First-principles data

[harmonic transition-state theory on r2SCAN+rVV10//rev-vdW-DF2] the reaction Co(CH3CH(CH2)NC(CH3)NCH(CH3)CH3)* → Co* + CH3CH(CH2)NC(CH3)NCH(CH3)CH3* on Co/Si-terminated CoSi(100) precovered with 15.4 Si per nm², 1.56 nm² cell (remark: the same calculation in rev-vdW-DF2 missed its lab check on clean surfaces' barriers; the surface itself rearranges; the layer rearranges into a lower form than its reference; an adsorbed state may be short-lived; the layer is metastable; the slab's lower magnetic state isn't used): common logarithm of the rate constant of the back reaction in s⁻¹ per site, at 300 °C and unit coverages = -0.5
[rev-vdW-DF2//r2SCAN+rVV10] F/NH-terminated a-Si3N4 (4.3 F/nm², 4.3 NH/nm²), etch step (*N)2SiF2 + H(g) → (*N)SiF2• + *NH (H• breaking the Si-N back bond, from the N side; once the site has reacted with 1 HF), reactant geometry around one Si of the site: r(Si-F) = 1.58, 1.58 Å, r(Si-N) = 1.72, 1.74 Å, the 1.74 Å bond dissociates, in-plane cell area 1.16 nm² (remark: not checked against measurements; its edge-sharing tetrahedra may be unusually reactive; one patch of a glass that a learned potential made; one site of one small amorphous model; the surface is metastable, as it has a lower form): ΔE (separated reactants → product) = -0.51 eV
[HSE06] germanium-I, arsenic-phosphorus pair (As_Ge–P_Ge), spin magnetic moments of 1 and 0 μB in charge states +1 and 0, respectively, metastable in charge state 0 (remark: the pair isn't bound at some charges; such values missed their lab check): PL FWHM (0 K, electron capture, initial charge +1) = 0.09 eV, emission FWHM at 0 K for hole capture in charge state 0 = 0.12 eV
[ωB97X-D3(BJ)] gaseous RuH(iPr-amd)(CO)2⁺, doublet, cation of: dicarbonyl(N,N'-diisopropylacetamidinato)hydridoruthenium: center-to-ligand Ru-H separation = 1.536 Å, minimum center–ligand bond length r(Ru–N) = 2.091 Å, maximum centre-to-ligand Ru–N distance = 2.108 Å, center-to-ligand Ru-C separation = 1.901 Å, C-Ru-C bond angle = 89 deg, narrowest C–Ru–H angle = 85 deg
[r2SCAN molecular dynamics] silicon carbide (SiC) (P63mc), recoiling C atom, 4H stacking, 192-atom box at 0 K, recoil from one of the crystallographically distinct sites, bound to 4 silicon atoms, knock-on direction tilted about 3° from [0001] and 68° from aiming at a bonded neighbour, with the Si atom 3.1 Å ahead lying 0.2 Å off the recoil line (remark: not checked against measurements; from the kinematics of one head-on collision with a free atom): minimum hydrogen ion kinetic energy to reach the recoil threshold for any stable defect = 325 eV, minimum helium ion kinetic energy to reach the recoil threshold for any stable defect = 124 eV, minimum boron ion kinetic energy to reach the recoil threshold for any stable defect = 93.3 eV, minimum fluorine ion kinetic energy to reach the recoil threshold for any stable defect = 98.0 eV, minimum argon ion kinetic energy to reach the recoil threshold for any stable defect = 131 eV, minimum arsenic ion kinetic energy to reach the recoil threshold for any stable defect = 195 eV
[RPBE] vanadium trialuminide (VAl3) (I4/mmm), D0₂₂, [100] uniaxial-stress tension (transverse and shear stresses zero) (remark: the same calculation in r2SCAN missed its lab check; in r2SCAN an instability sets in before the peak): ideal tensile strength (first maximum of the true stress) = 17.8 GPa
[r2SCAN] hafnia (HfO2) (Pca21), (100) facet, polar orthorhombic structure, axes b < c < a, 15.7 Å slab, cut between atomic planes 0.17 Å apart, with O outermost on both sides, reconstructed in a cell of 7.13 × 7.13 Å, on one of the slab's two faces, for the Hf atom 0.93 Å below the outermost atom (remark: may depend on the slab's thickness; not fully relaxed): q_Bader = 2.60 e, minimum Hf-O distance = 1.988 Å
[r2SCAN+rVV10] amorphous Al2O3 with 7.2 F per nm², Cl atom (bonded to Al of the surface) of reacted SiHCl3 (split into Cl2HSi (on O) and Cl (on Al)), coverage 0.90 per nm² (remark: one small patch, and a learned potential made the glass; the surface is metastable, as it has a lower form; other products may be lower): adsorbate–surface Cl–Al bond length = 2.09 Å, height h above the top non-H atom of the adsorbate-free slab = 1.1 Å
[HSE06] Cl-decorated V_N near the interface between SiO2 and the polar GaN surfaces, Ga-face GaN(0001)/SiO2, interface no. 1, 1.3 Å on the GaN side (remark: one site in one model; the defect moves or rebonds away from this site; includes a wider rearrangement of the stack; a lower state of another sort isn't counted; its rebonding leaves an atom further out short of a bond; not checked against measurements): Eb vs. free Cl atom (EF = EV of GaN, positive when bound) = 0.52 eV, energy gain on capture of a neutral Cl atom from vacuum (Fermi level at the centre of the GaN gap, positive if exothermic) = 2.12 eV
[RPBE + transition-state theory with a kT/h prefactor] SiO2 on Si(001), Si dangling bond (backed by three Si, a centre of the Pb family) near the interface, 0.9 Å into the Si from interface 1, total charge 0, reaction: Si-H + HF → Si-F + H2 (remark: one path at one site in one model; not checked against measurements): log10(kf/s⁻¹) with zero-point energy correction at 125 °C = -1.2, log10(kf/s⁻¹) with zero-point energy correction at 400 °C = 4.8, log10 of the ZPE-corrected reverse rate constant in s⁻¹ at 125 °C = -14.1, log10 of the ZPE-corrected reverse rate constant in s⁻¹ at 400 °C = -2.8
[rev-vdW-DF2] α-cristobalite SiO2(101) with 4.9 single silanols per nm², band of the Y-O stretch of OH bonded to Y (one mode per cell) at the reacting site before the step Y-O-H* + HfCl4 → Y-O-HfCl3* + HCl (earlier: YCp3 binds at O-H and loses Cp as CpH, then H2O replaces the grafted group's Cp with OH, releasing CpH (twice)), 1.6 nm² cell (remark: such values missed their lab check in r2SCAN+rVV10; one OH had gained or lost an atom beforehand, which the equation doesn't show; less sure, as it couples to atoms that were held): harmonic frequency ω = 591 cm^-1
[RPBE at r2SCAN's lattice] HfZrO4 (Pc), N on O's site next to Y on Zr's site, polar orthorhombic phase, Hf and Zr in alternate (001) planes, charge 0, at a 3-fold site of O, C1 symmetry: N–O bond length at the defect = 1.554 Å
[r2SCAN on HSE06 geometries] monoclinic zirconium dioxide (P21/c), gallium replacing zirconium, charge +2, spin 3/2, about C1 symmetry, nucleus: O with 1 Ga at 1.92 Å and 3 Zr at 2.22 to 2.47 Å, 3.25 Å from the atom with the most spin (remark: a lower, rearranged state exists; in a test radical the isotropic part was over 25% off the all-electron value): isotropic hyperfine interaction with the oxygen-17 nucleus = -3.39 MHz, anisotropic ¹⁷O hyperfine coupling constant b (A∥ = a + 2b) = -3.20 MHz
[HSE06] Al2O3/cation-terminated In0.5Ga0.5As(001), Al atom (bonded to 4 O at 1.71 to 1.81 Å; 1.9 Å from the defect's centre; 1.9 Å into the amorphous Al2O3 from the interface) at an O vacancy (charge +2; at the interface) in a stack (remark: one small model of the interface; the alloy is an ordered stand-in): ground-state IAO charge of Al = 1.35 e
[HSE06 + transition-state theory with r2SCAN prefactors] amorphous indium hafnium oxide (In:Hf = 5:1 in atomic ratio) with interstitial hydrogen, mean over samples (remark: a learned potential made the glass; the activation energy is too high, to judge by measurements on In-Ga-Zn oxides): log10 D_eff [cm²/s] (T = 100 °C, EF = CBM, trapping at q = -1) = -18.0, log10 D_eff [cm²/s] (T = 200 °C, EF = CBM, trapping at q = -1) = -14.4, log10 D_eff [cm²/s] (T = 300 °C, EF = CBM, trapping at q = -1) = -12.1, log10 D_eff [cm²/s] (T = 400 °C, EF = CBM, trapping at q = -1) = -10.4
[rev-vdW-DF2 on r2SCAN+rVV10 geometries] lone vanadium atom on a free-standing one-layer 1H-WS2 membrane with a small pore of two neighbouring missing S columns (remark: the same calculation in r2SCAN+rVV10 missed its lab check; a lower state that displaces an atom of the sheet isn't counted): −ΔE_ads at the most stable site, relative to the free atom = 4.54 eV, energy relative to an adatom on the pristine sheet at its deepest site = -2.33 eV
[RPBE//rev-vdW-DF2] the reaction SiH2I2* → SiHI2* + H* on Ni-terminated δ-Ni2Si(100) (axes b < a < c) precovered with 22.9 Ni per nm², 1.05 nm² cell (remark: it may split as it lands; the saddle is mainly another motion than the bond's breaking; further bonds break past the saddle): intrinsic activation energy of the surface step, from the adsorbed reactant = 0.12 eV
[r2SCAN-D4//ωB97X-D3(BJ)] the gas-phase ion-pair formation e⁻ + ScCp2H → ScCpH⁺ + Cp⁻ + e⁻ (remark: not checked against measurements): thermodynamic threshold energy at 0 K = 8.46 eV
[HSE06-D3(BJ)//r2SCAN+rVV10 with a CCSD(T) cluster correction] (2×1)-reconstructed Si(100) carrying one Cl on every dimer atom, etch step (*Si)2(*SiCl)SiCl + Cl(g) → (*Si)(*SiCl)SiCl2 + *Si• (Cl• breaking the Si-Si back bond; biaxially strained by +2%), in-plane supercell area: 1.23 nm2 (remark: this method missed its lab check on barriers; a barrierless path may exist; semilocal DFT tends to lower or remove radicals' barriers; the saddle may be that of another motion): activation energy from the adsorbed state = 0.07 eV, barrier height for the reverse reaction = 1.33 eV
[r2SCAN on PBEsol geometries] amorphous solid Ru45Si30O25, structure obtained by quenching the liquid (remark: its elements have begun to separate, so it may depend on the cell's size; a learned potential made the glass): N(EF) = 0.51 states/(eV atom)
[ωB97X-D3(BJ)] gas-phase reaction RuCp2 + Si(OCH3)(OSiH3)3 → Ru(CH3O)Cp + Si(OSiH3)3(cyclo[CHCHCHCHCH]), second reactant: a molecular model of a methoxy group; surface modeled: silica: Ru-O bond length in the first product (bond formed by the reaction) = 1.85 Å, Mayer bond order of the first product's new ruthenium–oxygen bond = 0.80, Hirshfeld partial charge on the Ru atom of the first product = 0.34 e, new Si–C bond length in the second product = 1.87 Å, MBO of the newly formed Si–C bond in product 2 = 0.98, Hirshfeld net atomic charge on the silicon atom at the site of reaction in the second product = 0.56 e
[harmonic transition-state theory on optB88-vdW//rev-vdW-DF2] the reaction SiH3Cl* → SiH3* + Cl* on Si-terminated PtSi(011) (axes b < a < c) precovered with 15.8 Si per nm², 1.58 nm² cell (remark: the same calculation in rev-vdW-DF2 missed its lab check on clean surfaces' barriers; the search may have missed a lower arrangement of the layer): log10(k1/s⁻¹), forward step, T = 200 °C = 5.6, log10(k1/s⁻¹), forward step, T = 300 °C = 6.6, log10(k1/s⁻¹), forward step, T = 400 °C = 7.3, log10 of the reactive sticking coefficient at 300 °C = -4.7
[harmonic transition-state theory on rev-vdW-DF2] the reaction Ru(C2H5)Cl(CO)3* → Ru(C2H4)Cl(CO)3* + H* on Al/Ru-terminated RuAl(110) (remark: this method missed its lab check on barriers; a ligand is bound by another atom than usual): log10(k1/s⁻¹), forward step, T = 200 °C = -1.4, log10(k1/s⁻¹), forward step, T = 300 °C = 0.9, log10(k1/s⁻¹), forward step, T = 400 °C = 2.6, common logarithm of the rate constant of the back reaction in s⁻¹ per site, at 300 °C and unit coverages = -2.8
[transition-state theory on r2SCAN+rVV10] clean (111) surface of Au, reaction N2H4 → NH2* + NH2* (dissociative adsorption), 1.16 nm² simulation cell (remark: this method missed its lab check on barriers): base-10 logarithm of the per-site rate (s⁻¹, per free site) of barrier crossing from the gas at 1 Torr and 200 °C = -3.2, base-10 logarithm of the per-site rate (s⁻¹, per free site) of barrier crossing from the gas at 1 Torr and 300 °C = -2.2, base-10 logarithm of the per-site rate (s⁻¹, per free site) of barrier crossing from the gas at 1 Torr and 400 °C = -1.5, log10 of the rate coefficient in s⁻¹ for crossing the barrier out of the adsorbed state at 100 °C = -4.9, log10 of the rate coefficient in s⁻¹ for crossing the barrier out of the adsorbed state at 200 °C = -1.2, log10 of the rate coefficient in s⁻¹ for crossing the barrier out of the adsorbed state at 300 °C = 1.2